Calculated properties

| compound | symmetry | system | theory | remark | result |
|---|---|---|---|---|---|
| clean (110)-oriented RuAl surface | - | C atom (in C14H17Ru; bonded to H, 2 C and Ru, and to Ru of the surface) of reacted Ru(EtCp)2 (split into C14H17Ru (on Al and Ru) and H (on Ru)), coverage 1.00 per nm² | PBEsol ΔSCF on r²SCAN+rVV10 geometries | its lab check passed, but had no case like this; other products may be lower | core-level C 1s binding energy (from the Fermi level, calibrated to one measured line) 284.55 eV |
| unfunctionalized Cu2O(111) | - | ordered monolayer of the phosphonic acid C6H6F9O3P (R-PO(OH)2 → RPO3H* + H*, R = 1H,1H,2H,2H-perfluorohexyl, H* on a surface anion), 2.15 molecules per nm², 2 per cell | optB88-vdW on rev-vdW-DF2 geometries | this kind of calculation missed its lab check; such changes were mostly too negative; a non-stoichiometric surface may be more stable; a proton has passed between the heads, so the equation gives their average form; includes a rearrangement of the surface | change in work function on coating (the step in the vacuum level, with no band bending) -0.10 eV |
| HBr/a-InGaZnO4 (coverage 7.7 nm⁻², clean starting surface) | - | 1.16 nm² cell | r²SCAN+rVV10 | a rebuilt layer, which a real surface needn't reach; one patch of a glass that a learned potential made | highest occupied level of the slab's upper half (relative to vacuum) -7.04 eV; lowest unoccupied level of the slab's upper half (relative to vacuum) -6.04 eV |
| OH-terminated amorphous Ta2O5 (4.7 OH nm⁻²) | - | reaction O-H* + MoO2Cl2 → O-MoO2Cl* + HCl, 1.27 nm² cell, gas at 10 Pa | transition-state theory on r²SCAN+rVV10 | this method missed its lab check on sticking probabilities; a higher saddle may lie on the way; a lower path may exist; a proton moves first, over the path's highest saddle; one patch of a glass that a learned potential made; other bonds change too; the slab has a lower form; with estimated vibrations | log10 of the reverse rate constant in s⁻¹ (250 °C) 12.6; log10 of the reaction probability per collision (250 °C) 0.0 |
| amorphous Ga2O3 | - | O atom (bonded to 4 Ga; 2.82 Å from the defect) at an O vacancy (charge +2; the missing O was bonded to 3 Ga; nearest metals Ga at 1.9 Å, Ga at 2.1 Å, Ga at 2.3 Å, Ga at 3.0 Å and Ga at 3.1 Å) | DFT-r2SCAN | not checked against measurements; a learned potential made the glass; includes a lasting rearrangement of the glass; without the cell's charged background, about 0.2 eV higher per unit of positive charge; with the core hole its sign may differ | initial-state O 1s binding-energy shift (relative to its element's mean in the defect-free film) 0.76 eV; initial-state O 1s binding-energy shift (relative to the same atom without the defect) 0.34 eV |
| hydroxylated (-111) face of monoclinic-phase HfO2 bearing 2.3 terminal and 2.3 bridging OH groups per square nanometer | - | C atom (bonded to N and 2 C; C-N 1.35 Å, C-C 1.40 to 1.41 Å) of intact adsorbed benzotriazole, coverage 0.76 per nm² | HSE06 ΔSCF on r²SCAN+rVV10 geometries | not checked against measurements | core-level C 1s binding-energy shift (relative to C bonded to N and 2 C in gaseous benzotriazole, 1.36, 1.39 and 1.41 Å from its heavy neighbours) -0.43 eV |
| Sn_6 on single-layer WSe2 | - | lowest form found, unreacted with the surface | rev-vdW-DF2 | the same calculation in r2SCAN+rVV10 missed its lab check; the program warned about an electronic state | binding energy per atom against free atoms (positive if bound) 2.77 eV |
| bare Ru(0001) | - | reaction Hf(NMe2)4 → C8H23HfN4* + H* (by C-H scission; Hf(NMe2)4 = tetrakis(dimethylamido)hafnium) at a full inhibitor layer of CF3COOH (bound by CF3COOH → C2O2F3* + ½ H2; 6.3 per nm²), 1.57 nm² cell, gas at 10 Pa | transition-state theory on rev-vdW-DF2//r²SCAN+rVV10 | not checked against measurements; a higher saddle may lie on the way; assumes that the H is carried off; other bonds change too; the adsorbed precursor is ionized, so this holds only at about one per cell; the inhibitors move aside, over an unknown barrier; with estimated vibrations | log10 of the net rate per site in s⁻¹, ignoring competing reactions (150 °C) -37.5; log10 of the net rate per site in s⁻¹, ignoring competing reactions (250 °C) -31.6; log10 of the net rate per site in s⁻¹, ignoring competing reactions (350 °C) -27.6 |
| a-GaZnO (Ga:Zn = 5:1) | - | O atom (bonded to 2 Ga and 1 Zn; 3.34 Å from the defect) at interstitial H (charge +1; as a hydroxyl; nearest metals Ga at 2.3 Å, Ga at 2.4 Å, Ga at 2.5 Å, Ga at 2.5 Å and Ga at 3.1 Å) | LAK on r²SCAN geometries | such values missed their lab check; a learned potential made the glass | quadrupole coupling C_Q of ¹⁷O 4.82 MHz |
| I substituting for one Ir atom at a depth of 4.4 Å in Ir(111) | - | - | r²SCAN+rVV10 on rescaled rev-vdW-DF2 geometries | the same calculation in rev-vdW-DF2 missed its lab check on pure metals | substitution energy (I taken from gaseous HI minus ½ H2, Ir returned to solid Ir) 4.78 eV |
| polar orthorhombic ZrO2 (space group Pca2_1) with 6.25% of the cations replaced by La and 3.12% by W | - | stress-free, one quasi-random Zr29La2WO64 cell | DFT-PBEsol | - | mean static permittivity (at fixed strain) 28.8; static permittivity along the long axis a (at fixed strain) 24.1; static permittivity along b (at fixed strain) 31.9; static permittivity along the polar axis c (at fixed strain) 30.2 |
| wurtzite GaN | P63mc | Cu on Ga's site, net spin 2 μB at charge 0 and 1 μB at charge -1 | DFT-HSE06 | - | transition level above valence band (0/-1) 1.00 eV; transition level below conduction band (0/-1) 2.21 eV |